[RPBE//rev-vdW-DF2] step from cyclo[C(CH2)CHCHCHCH]* and O* (initial state) to cyclo[C(CH)CHCHCHCH]* and OH* (final state) on the Ir(111) facet (remark: not checked against measurements): ΔE of reaction with adsorbates at infinite separation = 0.87 eV
[PBEsol on HSE06 geometries] low quartz (SiO2), defect pair of C incorporated on the O sublattice and Sn incorporated on the Si sublattice, charge +1, spin 1/2, about C1 symmetry, nucleus: Si with 4 O at 1.59 to 1.70 Å, 2.93 Å from the atom with the most spin (remark: this charge is never the stable one): Voronoi spin population of the atom = 0.008 electrons
[scalar-relativistic r2SCAN] isolated neutral Cu–Ru atom pair, zero of energy at infinitely separated atoms, lowest electronic state obtained (remark: not checked against measurements): pair potential V(r) at r = 2.2 Å = -1.967 eV
[rev-vdW-DF2] CH2N adsorbed on Si-terminated ZrSi2(021) (axes c < a < b): shortest C-Zr distance (adsorbate C, surface Zr) = 2.53 angstrom, shortest N-Si distance (adsorbate N, surface Si) = 1.79 angstrom, shortest N-Zr distance (adsorbate N, surface Zr) = 2.29 angstrom, max. C-H bond length (adsorbate) = 1.10 angstrom, length of the C–N bond in the adsorbed state = 1.37 angstrom
[ωB97X-D3(BJ)] gaseous TiCl(OH)3⁻, doublet, anion of: chlorotrihydroxotitanium: zero point energy (ZPE) = 1.074 eV, smallest harmonic wavenumber = 90 1/cm, highest harmonic vibrational frequency = 3921 1/cm
[DFT (r2SCAN)] amorphous In-Zn oxide (In:Zn = 1:5), O atom (bonded to 1 In and 3 Zn; 2.86 Å from the defect) at an O vacancy holding one H (charge +1; as H on metal; the missing O was bonded to 4 Zn; nearest metals Zn at 1.8 Å, Zn at 1.8 Å, Zn at 2.4 Å, Zn at 2.9 Å and Zn at 3.1 Å) (remark: such values missed their lab check; a learned potential made the glass): ¹⁷O quadrupole coupling constant (C_Q) = 2.37 MHz, EFG asymmetry parameter η = 0.43
[rev-vdW-DF2] MoH(CO)3 adsorbed on Mo(110): net charge of the adsorbed species by Bader analysis = -2.75 e, adsorption-induced work function shift Δφ for a surface area of 1.12 nm² per adsorbate = 0.18 eV, wavenumber of the stiffest harmonic adsorbate mode = 1439 1/cm
[scalar-relativistic r2SCAN] isolated neutral Sc–Hf atom pair, lowest electronic state located, positive if the negative end points away from Hf: dipole at 0.3 Å internuclear separation = 1.13 D, dipole at 0.35 Å internuclear separation = -0.82 D, dipole at 0.4 Å internuclear separation = 0.11 D, dipole at 0.45 Å internuclear separation = -0.11 D, dipole at 0.5 Å internuclear separation = -0.32 D, dipole at 0.6 Å internuclear separation = -0.31 D
[r2SCAN+rVV10//PBE0-D3(BJ)] gas-phase reaction CH2CHOH → CH2CO + H2 (remark: the same calculation in ωB97M-V missed its lab check on main-group barriers): enthalpy of activation at 298 K for a single step = 324.7 kJ mol⁻¹
[LAK on r2SCAN geometries] amorphous InGaZnO4 of low density (5.53 g/cm³), Ga atom (bonded to 4 O; 3.98 Å from the defect) at an O vacancy holding one H (charge -1; as H on metal; the missing O was bonded to 3 In and 1 Ga; nearest metals Ga at 1.9 Å, In at 2.6 Å, In at 2.7 Å, In at 3.1 Å and Ga at 3.2 Å) (remark: such values missed their lab check; a learned potential made the glass; metals trap two of the electrons, and in HSE06 such forms are almost never as stable as charge +1; includes a lasting rearrangement of the glass; the sign means little, as η is near 1): quadrupole interaction constant C_Q of the ⁷¹Ga nucleus = -21.1 MHz
[DFT (LDA)] Ca-doped, O-deficient tetragonal ZrO2 (P42/nmc) with Ca on 3.12% of cation sites and compensating vacancies on 1.56% of O sites, 0 GPa, Zr31CaO63 quasirandom supercell, single configuration (remark: not checked against measurements): smallest pseudocubic lattice constant = 5.039 angstrom, intermediate pseudocubic lattice parameter = 5.039 angstrom, longest pseudocubic lattice parameter = 5.104 angstrom
[PBEsol on r2SCAN geometries] substitutional germanium on an titanium site in a-Ti42C17N41, averaged over sites (remark: not checked against measurements; a learned potential made the glass; some hops end in hardly any well; some hops differ from the host atom's; sites were chosen for an easy hop of the host's atom): difference in vacancy-mediated diffusion activation energy from Ti self-diffusion, taken as barrier difference less vacancy binding energy = -1.11 eV
[rev-vdW-DF2//r2SCAN+rVV10] clean Cu(111), reaction SiMe3(OMe) → SiMe3* + OMe* (SiMe3(OMe) = methoxytrimethylsilane), lateral cell area: 0.88 nm² (remark: r2SCAN+rVV10 missed its lab check on barriers): activation energy from the adsorbed state = 1.42 eV, ETS relative to the separated reactants = 0.96 eV
[hybrid DFT (HSE06)] cubic Sc2O3 (Ia-3), F on O's site, in its lowest form at each charge (remark: not checked against measurements): charge-state transition level (0/-) referenced to the VBM = 5.37 eV, shift per unit pressure of the (0/-1) defect level measured from the valence band edge, ET − EV = 22 meV/GPa, pressure dependence of the (0/-1) level depth below EC, d(EC − ET)/dP = -13 meV/GPa
[RPBE//r2SCAN+rVV10] (110) facet of ZnF2, reaction ZnCl* + F* + SiCl4(g) → ZnCl2* + SiFCl3(g) at a top Zn atom (originally bonded to 5 F), lateral cell area of 1.65 nm² (remark: not checked against measurements; a state may be metastable): reaction energy ΔE for taking up the ligand = -0.43 eV
[DFT (r2SCAN)] h-BN (P63/mmc), interstitial H, at the measured lattice, charge -1, atom: B with 1 H at 1.21 Å and 3 N at 1.54 Å, 1.2 Å from the defect: net Bader charge on B in the ground state = 2.14 e, change in B Bader charge relative to the perfect crystal = -0.08 e
[r2SCAN+rVV10] an SnS-type monolayer of SnS, at +4% biaxial strain, relaxed from a polar start (remark: not checked against measurements): armchair lattice constant = 4.509 angstrom, lattice constant along the zigzag direction = 4.123 angstrom, separation of the two outermost atomic planes = 2.87 angstrom, metal off-centring along the armchair axis = 0.554 angstrom, 2D polarisation P∥ parallel to the layer = 365 pC/m, Z_eff per metal atom over its polar displacement = 3.8 e
[transition-state theory on optB88-vdW//r2SCAN+rVV10] OH-terminated monoclinic HfO2(-111) (2.3 terminal and 2.3 bridging OH nm⁻²), tetrakis(dimethylamido)hafnium adsorbed, surface cell area 1.31 nm², p = 10 Pa (remark: not checked against measurements): log10 of the equilibrium fractional coverage of the molecular (non-dissociated) precursor state at 250 °C, ignoring its reactions = 0.0
[LDA on r2SCAN+rVV10 geometries] free-standing θ-Al2O3(100) slab (C2/m) with 6 cation layers, indexed on a 11.8 × 2.9 × 5.6 Å cell, 2×1 cell, with 1 × (O replaced by 2 F) on each face per 33 Å² cell (remark: not checked against measurements): specific surface energy (mean of both faces, relative to the crystal and free HF and H2O at 0 K) = 0.5 J/m2, energy relative to the bulk α (corundum, R-3c) phase and free HF and H2O at 0 K = 218.1 meV per cation, energy of the crystal that it was cut from relative to the bulk α (corundum, R-3c) phase = 127.8 meV per cation, oxygen-to-fluorine substitution energy of the bare film per O replaced by 2 F (reactant HF, byproduct H2O, negative if favorable) = -0.774 eV, magnitude of the vacuum-level step across the film = 0.00 eV
[rev-vdW-DF2] the sublimation 1/2 Ga2(OSiMe3)2Cl4(s) → GaC3Cl2H9OSi(g), molecular crystal, space group P21/c, 2 formula units per primitive cell, hypothetical packing copied from the Al analogue (remark: this method missed its lab check on differences between like compounds; this functional's sublimation energies depend on the pseudopotentials): energy of sublimation in the static-lattice approximation = 161.8 kJ mol⁻¹, latent heat of sublimation at 298 K = 156.5 kJ mol⁻¹
[PBEsol + harmonic transition-state theory on rescaled r2SCAN geometries and vibrations] one oxygen atom introduced into the amorphous WN structure, average over structural realizations, tunnelling omitted (remark: not checked against measurements; the glass itself settled at a site, which makes this unsure; one hop may have a higher saddle; an unconverged hop may be higher; mostly host atoms move at a saddle, so the prefactor is poor; leaves out a cell with no converged saddle; for H in metallic glasses such barriers are mostly above the measured ones; a learned potential made the glass; may be off by several orders of magnitude): diffusion coefficient at 25 °C as log₁₀(D/(m²/s)) = -37.5, diffusion coefficient at 100 °C as log₁₀(D/(m²/s)) = -31.3, diffusion coefficient at 400 °C as log₁₀(D/(m²/s)) = -20.3
[HSE06 ΔSCF on r2SCAN+rVV10 geometries] hydroxylated w-ZnO(0001) with a bridging OH coverage of 5.6 nm⁻², surface Zn atom (bonded to 3 O, and to O of the adsorbate; 1.4 Å below the adsorbate-free surface's top heavy atom) beside the adsorbed product of the step O-InMe2* + H2O → O-InMe(OH)* + CH4 (earlier: InMe3 binds at O-H and loses Me as CH4), adsorbed at a surface density of 0.92 × 10¹⁴ per cm² (remark: its lab check passed, but had no case like this; the slab has an unscreened polarization field; the slab's own field lowers the top's lines by roughly 0.2 eV against the substrate's; the product may have lower forms): Zn 2p3/2 CLS relative to the substrate component = -0.02 eV
[transition-state theory on rev-vdW-DF2//r2SCAN+rVV10] bare Ru(0001), reaction Si(nPr)Cl3 → SiC3H7* + Cl* + Cl* + Cl* (Si(nPr)Cl3 = trichloro(propyl)silane), 1.01 nm² cell, gas at 10 Pa (remark: this method missed its lab check on sticking probabilities; with estimated vibrations): log₁₀ of the net reaction rate per surface site (s⁻¹) at 150 °C, side reactions ignored = 1.5, log₁₀ of the net reaction rate per surface site (s⁻¹) at 250 °C, side reactions ignored = 1.0, log₁₀ of the net reaction rate per surface site (s⁻¹) at 350 °C, side reactions ignored = 0.7, log₁₀ of the net reaction rate per surface site (s⁻¹) at 450 °C, side reactions ignored = 0.5
[rev-vdW-DF2] reaction SiCH3* → CH3* + Si* on Si-terminated tetragonal MoSi2(112) (remark: this method missed its lab check; the surface itself rearranges): energy barrier for the surface reaction from the adsorbed initial state = 1.03 eV
[B2GP-PLYP-D3(BJ)//ωB97X-D3(BJ)] gas-phase dissociative electron attachment e⁻ + RhMeF2 → RhMeF + F⁻ (remark: not checked against measurements): thermodynamic threshold energy at 0 K = 0.62 eV
[B2GP-PLYP-D3(BJ)//ωB97X-D3(BJ)] gaseous MoO, name: molybdenum monoxide (remark: this method's mean absolute error is over its lab check's limit; a ground state's spin is unsure): adiabatic ionization potential = 7.39 eV
[LAK on r2SCAN geometries] amorphous In-Ga-Zn oxide (In:Ga:Zn = 3:1:2), O atom (of a hydroxyl; neighbours Ga at 1.84 Å (which has 4 O), In at 2.21 Å (6 O); H at 0.966 Å; 0.97 Å from the defect) at interstitial H (charge -1; as a hydroxyl; nearest metals Ga at 2.3 Å, In at 2.7 Å, In at 2.7 Å, Zn at 3.1 Å and In at 3.2 Å) (remark: such values missed their lab check; a learned potential made the glass; metals trap two of the electrons, and in HSE06 such forms are almost never as stable as charge +1; includes a lasting rearrangement of the glass; the sign means little, as η is near 1): ¹⁷O quadrupole coupling constant (C_Q) = 6.48 MHz, EFG asymmetry parameter η = 0.97
[one-shot HSE06 on r2SCAN+rVV10 orbitals and geometries] a free-standing (001) film of 6 cation layers cut from brookite (Pbca) TiO2, indexed on a 9.2 × 5.4 × 5.1 Å cell, with 1 × (O replaced by 2 F) on each face per 50 Å² cell (remark: not checked against measurements): specific surface energy (mean of both faces, relative to the crystal and free HF and H2O at 0 K) = 0.4 J/m2, oxygen-to-fluorine substitution energy of the bare film per O replaced by 2 F (reactant HF, byproduct H2O, negative if favorable) = -1.603 eV, ionization energy shift with respect to the bare film (referenced to the bulk band edge, average of both faces) = 0.31 eV
[HSE06 on r2SCAN geometries] amorphous Ga-Zn mixed oxide with a molar Ga-to-Zn ratio of 5:1, O atom (bonded to 3 Ga; 2.83 Å from the defect) at an O vacancy (charge 0; the missing O was bonded to 3 Ga; nearest metals Ga at 1.6 Å, Ga at 1.6 Å, Ga at 2.3 Å, Ga at 3.3 Å and Ga at 3.7 Å) (remark: such values missed their lab check; a learned potential made the glass): ¹⁷O quadrupole coupling constant (C_Q) = 5.71 MHz
[DFT (r2SCAN)] NiAl (Pm-3m), Co diffusion via vacancies, substitutional on the Ni site, paired with V_Ni: QTAIM (Bader) net atomic charge of Co at the saddle point = -0.79 e, magnetic moment of Co at the transition state = 1.59 Bohr magnetons, relaxation volume at the saddle point = 2.1 Å3, d_min(Co-Al) at the TS = 2.38 angstrom, d_min(Co-Ni) at the TS = 2.43 angstrom
[HSE06 on r2SCAN+rVV10 geometries] monoclinic P21/c HfO2 doped with 6.25% Ti on the cation sites, 0 GPa, Hf30Ti2O64 quasirandom supercell, single configuration (remark: not checked against measurements): theoretical band gap Eg (counting any defect levels) = 4.6 eV
[DLPNO-CCSD(T)/CBS//B3LYP-D4 plus ωB97M-V/SMD solvation] the aqueous cleavage of the Ge-Si bond of Ge(OH)3-SiH3 (a cluster model of SiGe) by OH⁻, 3 further explicit waters, etchant at 1 mol/L, associative path (remark: this method missed its lab check; the change with temperature is unreliable; ωB97M-V's barriers for Ge and SiGe are far above those from measured etch rates): log10 k (Eyring, per bond, k in s⁻¹, 80 °C, 1 M etchant) = -1.6